{"compound": "HfTaSi", "space_group": "P4/mbm", "method": "MACE-MPA-0 (machine-learned potential)", "ΔE_f [eV per atom]": -0.64}